Computed values

PBEsol run on SnGe6SeS4Te2 [Imm2] (remark: doubtful: the cell and its end members may not have kept one structure) finished: alloy formation enthalpy from the Imm2 parent compounds SnGe6Se5Te2 and SnGe6S5Te2 = 8.117 meV/atom